ordered K0.5Na0.5TaO3 (Fm-3m), Ca dopant on a Na site, 1/4 substitution
functional: HSE06
remark: doubtful: it includes the strain energy of another functional's geometry
ΔE_sub: -1.41 eV

Mg4 Mn1 N8 Ta3 (R-3m), P dopant on a N site (next to 3 Mg and 3 Ta), 1/16 substitution
functional: PBEsol
ΔE_sub: 4.27 eV